According to MS-PBEl, a neutral As vacancy (VAs) (site 4 of 6) in As6 B8 P1 Sb1 [Cm, No. 8] (32 atoms per supercell, pure elements as reference) (remark: doubtful: it includes the strain energy of another functional's geometry) has a formation enthalpy of 5.65 eV.